First-principles data

compound	functional	shortest Ir-Al distance (adsorbate Ir, surface Al) [angstrom]	shortest Ir-Ir bond length at the adsorbate/surface interface [angstrom]	shortest C-Ir distance (adsorbate C, surface Ir) [angstrom]	longest Ir–C bond in the adsorbed species [angstrom]	intra-adsorbate C–C bond length [angstrom]	adsorbate C–O bond length [angstrom]
Ir(CH<sub>2</sub>CHCH<sub>2</sub>)(CO)<sub>2</sub>(ads) on IrAl(110) with Al/Ir termination	rev-vdW-DF2	2.45	2.81	1.97	2.18	1.42	1.19